Simulation summary

At the G0W0 from PBEsol level, cubic Co21Al2B6 (Fm-3m) shows a lifetime of electrons at 2 eV by G0W0 from PBEsol of 3.1 fs, an inelastic mean free path of electrons at 2 eV by G0W0 from PBEsol of 1.0 nm, an inelastic mean free path of electrons at 5 eV by G0W0 from PBEsol of 0.5 nm, a lifetime of holes at 2 eV by G0W0 from PBEsol of 2.0 fs, an inelastic mean free path of holes at 2 eV by G0W0 from PBEsol of 0.2 nm and a ratio of majority to minority electrons' paths at 2 eV by G0W0 from PBEsol of 4.2.
At the G0W0 from PBEsol level, L12 FeNi3 (Pm-3m) shows a lifetime of electrons at 2 eV by G0W0 from PBEsol of 3.4 fs, an inelastic mean free path of electrons at 2 eV by G0W0 from PBEsol of 3.3 nm, an inelastic mean free path of electrons at 5 eV by G0W0 from PBEsol of 1.5 nm, a lifetime of holes at 2 eV by G0W0 from PBEsol of 2.5 fs, an inelastic mean free path of holes at 2 eV by G0W0 from PBEsol of 0.5 nm and a ratio of majority to minority electrons' paths at 2 eV by G0W0 from PBEsol of 10.4.
According to G0W0 from PBEsol, In3Te2 (R-3m) (start: PBEsol) has a lifetime of electrons at 2 eV by G0W0 from PBEsol of 10.3 fs, an inelastic mean free path of electrons at 2 eV by G0W0 from PBEsol of 9.6 nm, a lifetime of holes at 2 eV by G0W0 from PBEsol of 8.8 fs, an inelastic mean free path of holes at 2 eV by G0W0 from PBEsol of 5.5 nm and an inelastic mean free path of electrons at 5 eV by G0W0 from PBEsol of 2.1 nm.
According to G0W0 from PBEsol, Ti4ZnIn3 (P4/mmm) (start: PBEsol) has a lifetime of electrons at 2 eV by G0W0 from PBEsol of 2.5 fs, an inelastic mean free path of electrons at 2 eV by G0W0 from PBEsol of 0.7 nm, a lifetime of holes at 2 eV by G0W0 from PBEsol of 3.4 fs, an inelastic mean free path of holes at 2 eV by G0W0 from PBEsol of 1.5 nm and an inelastic mean free path of electrons at 5 eV by G0W0 from PBEsol of 0.6 nm.
At the G0W0 from PBEsol level, cubic NaCaPt4 (F-43m) (start: PBEsol) shows a lifetime of electrons at 2 eV by G0W0 from PBEsol of 6.5 fs, an inelastic mean free path of electrons at 2 eV by G0W0 from PBEsol of 3.2 nm, a lifetime of holes at 2 eV by G0W0 from PBEsol of 4.6 fs, an inelastic mean free path of holes at 2 eV by G0W0 from PBEsol of 1.7 nm and an inelastic mean free path of electrons at 5 eV by G0W0 from PBEsol of 0.7 nm.
At the G0W0 from PBEsol level, tetragonal Fe2Pt (I4/mmm) shows a lifetime of electrons at 2 eV by G0W0 from PBEsol of 2.0 fs, an inelastic mean free path of electrons at 2 eV by G0W0 from PBEsol of 0.8 nm, an inelastic mean free path of electrons at 5 eV by G0W0 from PBEsol of 1.3 nm, a lifetime of holes at 2 eV by G0W0 from PBEsol of 2.9 fs, an inelastic mean free path of holes at 2 eV by G0W0 from PBEsol of 0.6 nm and a ratio of majority to minority electrons' paths at 2 eV by G0W0 from PBEsol of 23.7.
According to G0W0 from PBEsol, trigonal RhAuSn2 (P-3m1) (start: PBEsol) has a lifetime of electrons at 2 eV by G0W0 from PBEsol of 8.9 fs, an inelastic mean free path of electrons at 2 eV by G0W0 from PBEsol of 7.8 nm, a lifetime of holes at 2 eV by G0W0 from PBEsol of 6.7 fs, an inelastic mean free path of holes at 2 eV by G0W0 from PBEsol of 1.6 nm and an inelastic mean free path of electrons at 5 eV by G0W0 from PBEsol of 2.3 nm.
According to G0W0 from PBEsol, ZrFe3 (R-3m) (start: PBEsol) has a lifetime of electrons at 2 eV by G0W0 from PBEsol of 3.7 fs, an inelastic mean free path of electrons at 2 eV by G0W0 from PBEsol of 0.6 nm, a lifetime of holes at 2 eV by G0W0 from PBEsol of 3.3 fs, an inelastic mean free path of holes at 2 eV by G0W0 from PBEsol of 0.4 nm, an inelastic mean free path of electrons at 5 eV by G0W0 from PBEsol of 0.4 nm and a ratio of majority to minority electrons' paths at 2 eV by G0W0 from PBEsol of 3.7.
According to G0W0 from PBEsol, rhombohedral NbMo6 (R-3m) (start: PBEsol) has a lifetime of electrons at 2 eV by G0W0 from PBEsol of 11.4 fs, an inelastic mean free path of electrons at 2 eV by G0W0 from PBEsol of 4.0 nm, a lifetime of holes at 2 eV by G0W0 from PBEsol of 12.0 fs, an inelastic mean free path of holes at 2 eV by G0W0 from PBEsol of 5.1 nm and an inelastic mean free path of electrons at 5 eV by G0W0 from PBEsol of 1.2 nm.
According to G0W0 from PBEsol, orthorhombic YCuSi2 (Cmcm) (start: PBEsol) has a lifetime of electrons at 2 eV by G0W0 from PBEsol of 12.8 fs, an inelastic mean free path of electrons at 2 eV by G0W0 from PBEsol of 7.2 nm, a lifetime of holes at 2 eV by G0W0 from PBEsol of 14.5 fs, an inelastic mean free path of holes at 2 eV by G0W0 from PBEsol of 7.11 nm and an inelastic mean free path of electrons at 5 eV by G0W0 from PBEsol of 1.2 nm.
At the G0W0 from PBEsol level, hexagonal InTi4N3 (P63/mmc) (start: PBEsol) shows a lifetime of electrons at 2 eV by G0W0 from PBEsol of 4.2 fs, an inelastic mean free path of electrons at 2 eV by G0W0 from PBEsol of 0.8 nm, a lifetime of holes at 2 eV by G0W0 from PBEsol of 5.7 fs, an inelastic mean free path of holes at 2 eV by G0W0 from PBEsol of 2.4 nm and an inelastic mean free path of electrons at 5 eV by G0W0 from PBEsol of 0.3 nm.
At the G0W0 from PBEsol level, cubic Pd2AgBi (Fm-3m) (start: PBEsol) shows a lifetime of electrons at 2 eV by G0W0 from PBEsol of 10.7 fs, an inelastic mean free path of electrons at 2 eV by G0W0 from PBEsol of 5.9 nm, a lifetime of holes at 2 eV by G0W0 from PBEsol of 7.2 fs, an inelastic mean free path of holes at 2 eV by G0W0 from PBEsol of 1.3 nm and an inelastic mean free path of electrons at 5 eV by G0W0 from PBEsol of 2.5 nm.
At the G0W0 from PBEsol level, tetragonal Ti4NbIn3 (I4/mmm) (start: PBEsol) shows a lifetime of electrons at 2 eV by G0W0 from PBEsol of 3.13 fs, an inelastic mean free path of electrons at 2 eV by G0W0 from PBEsol of 0.6 nm, a lifetime of holes at 2 eV by G0W0 from PBEsol of 3.4 fs, an inelastic mean free path of holes at 2 eV by G0W0 from PBEsol of 1.0 nm and an inelastic mean free path of electrons at 5 eV by G0W0 from PBEsol of 0.4 nm.
According to G0W0 from PBEsol, tetragonal Sc2Ni3 (I4/mmm) (start: PBEsol) has a lifetime of electrons at 2 eV by G0W0 from PBEsol of 6.1 fs, an inelastic mean free path of electrons at 2 eV by G0W0 from PBEsol of 1.4 nm, a lifetime of holes at 2 eV by G0W0 from PBEsol of 2.1 fs, an inelastic mean free path of holes at 2 eV by G0W0 from PBEsol of 0.2 nm and an inelastic mean free path of electrons at 5 eV by G0W0 from PBEsol of 0.4 nm.
At the G0W0 from PBEsol level, cubic Co2RuGa (Fm-3m) shows a lifetime of electrons at 2 eV by G0W0 from PBEsol of 2.9 fs, an inelastic mean free path of electrons at 2 eV by G0W0 from PBEsol of 2.9 nm, an inelastic mean free path of electrons at 5 eV by G0W0 from PBEsol of 1.2 nm, a lifetime of holes at 2 eV by G0W0 from PBEsol of 3.2 fs, an inelastic mean free path of holes at 2 eV by G0W0 from PBEsol of 0.6 nm and a ratio of majority to minority electrons' paths at 2 eV by G0W0 from PBEsol of 4.4.
According to G0W0 from PBEsol, D023 zirconium trialuminide (start: PBEsol) has a lifetime of electrons at 2 eV by G0W0 from PBEsol of 11.6 fs, an inelastic mean free path of electrons at 2 eV by G0W0 from PBEsol of 5.2 nm, a lifetime of holes at 2 eV by G0W0 from PBEsol of 10.0 fs, an inelastic mean free path of holes at 2 eV by G0W0 from PBEsol of 4.8 nm and an inelastic mean free path of electrons at 5 eV by G0W0 from PBEsol of 0.9 nm.
At the G0W0 from PBEsol level, orthorhombic Ti4Zn3Al (Pmmm) (start: PBEsol) shows a lifetime of electrons at 2 eV by G0W0 from PBEsol of 3.3 fs, an inelastic mean free path of electrons at 2 eV by G0W0 from PBEsol of 0.9 nm, a lifetime of holes at 2 eV by G0W0 from PBEsol of 2.7 fs, an inelastic mean free path of holes at 2 eV by G0W0 from PBEsol of 1.2 nm and an inelastic mean free path of electrons at 5 eV by G0W0 from PBEsol of 0.4 nm.
At the G0W0 from PBEsol level, cubic Fe13Si3 (Pm-3m) shows a lifetime of electrons at 2 eV by G0W0 from PBEsol of 3.6 fs, an inelastic mean free path of electrons at 2 eV by G0W0 from PBEsol of 1.0 nm, an inelastic mean free path of electrons at 5 eV by G0W0 from PBEsol of 0.8 nm, a lifetime of holes at 2 eV by G0W0 from PBEsol of 2.6 fs, an inelastic mean free path of holes at 2 eV by G0W0 from PBEsol of 0.3 nm and a ratio of majority to minority electrons' paths at 2 eV by G0W0 from PBEsol of 9.4.
According to G0W0 from PBEsol, B2 FeCo has a lifetime of electrons at 2 eV by G0W0 from PBEsol of 3.0 fs, an inelastic mean free path of electrons at 2 eV by G0W0 from PBEsol of 2.0 nm, an inelastic mean free path of electrons at 5 eV by G0W0 from PBEsol of 1.2 nm, a lifetime of holes at 2 eV by G0W0 from PBEsol of 6.7 fs, an inelastic mean free path of holes at 2 eV by G0W0 from PBEsol of 1.3 nm and a ratio of majority to minority electrons' paths at 2 eV by G0W0 from PBEsol of 19.0.
At the G0W0 from PBEsol level, Co20Al3B6 (Fm-3m) shows a lifetime of electrons at 2 eV by G0W0 from PBEsol of 3.4 fs, an inelastic mean free path of electrons at 2 eV by G0W0 from PBEsol of 1.2 nm, an inelastic mean free path of electrons at 5 eV by G0W0 from PBEsol of 0.6 nm, a lifetime of holes at 2 eV by G0W0 from PBEsol of 2.0 fs, an inelastic mean free path of holes at 2 eV by G0W0 from PBEsol of 0.2 nm and a ratio of majority to minority electrons' paths at 2 eV by G0W0 from PBEsol of 3.1.
At the G0W0 from PBEsol level, tetragonal Ni5B3 (I4/mcm) (start: PBEsol) shows a lifetime of electrons at 2 eV by G0W0 from PBEsol of 5.7 fs, an inelastic mean free path of electrons at 2 eV by G0W0 from PBEsol of 2.1 nm, a lifetime of holes at 2 eV by G0W0 from PBEsol of 3.0 fs, an inelastic mean free path of holes at 2 eV by G0W0 from PBEsol of 0.4 nm and an inelastic mean free path of electrons at 5 eV by G0W0 from PBEsol of 0.7 nm.
At the G0W0 from PBEsol level, cubic ZrFeSb (F-43m) shows a lifetime of electrons at 2 eV by G0W0 from PBEsol of 7.1 fs, an inelastic mean free path of electrons at 2 eV by G0W0 from PBEsol of 1.9 nm, an inelastic mean free path of electrons at 5 eV by G0W0 from PBEsol of 1.4 nm, a lifetime of holes at 2 eV by G0W0 from PBEsol of 1.8 fs, an inelastic mean free path of holes at 2 eV by G0W0 from PBEsol of 0.5 nm and a ratio of majority to minority electrons' paths at 2 eV by G0W0 from PBEsol of 2.29.
At the G0W0 from PBEsol level, OsGe2 (C2/m) (start: PBEsol) shows a lifetime of electrons at 2 eV by G0W0 from PBEsol of 12.6 fs, an inelastic mean free path of electrons at 2 eV by G0W0 from PBEsol of 6.1 nm, a lifetime of holes at 2 eV by G0W0 from PBEsol of 14.9 fs, an inelastic mean free path of holes at 2 eV by G0W0 from PBEsol of 4.8 nm and an inelastic mean free path of electrons at 5 eV by G0W0 from PBEsol of 2.1 nm.
According to G0W0 from PBEsol, cubic NiZnSn (F-43m) (start: PBEsol) has a lifetime of electrons at 2 eV by G0W0 from PBEsol of 9.4 fs, an inelastic mean free path of electrons at 2 eV by G0W0 from PBEsol of 8.8 nm, a lifetime of holes at 2 eV by G0W0 from PBEsol of 4.5 fs, an inelastic mean free path of holes at 2 eV by G0W0 from PBEsol of 0.72 nm and an inelastic mean free path of electrons at 5 eV by G0W0 from PBEsol of 3.2 nm.